First-principles data

the reaction CH3NCH* → CH3N* + CH* on Si-terminated HfSi(210) (axes b < c < a) | harmonic transition-state theory on r2SCAN+rVV10//rev-vdW-DF2 (remark: the same calculation in rev-vdW-DF2 missed its lab check on barriers) | log₁₀ of the forward rate constant k_f (s⁻¹) at 200 °C: 3.0 | log₁₀ of the forward rate constant k_f (s⁻¹) at 300 °C: 4.8 | log₁₀ of the forward rate constant k_f (s⁻¹) at 400 °C: 6.1 | log10(k_rev/s⁻¹) at 300 °C, per site at unit coverages: -5.4
cubic Mo3Al (Pm-3n, no. 223), bound Cl–vacancy pair, with the vacancy on the Al site,, nearest neighbors of Cl: 11 Mo | RPBE on rescaled r2SCAN geometries (remark: not checked against measurements) | binding energy E_b between the vacancy and the Cl interstitial (zero-point vibrations omitted, positive if binding is favourable): 5.24 eV | trapping energy of interstitial chlorine at the vacancy (positive if trapping is favourable, including r2SCAN zero-point energy): 5.28 eV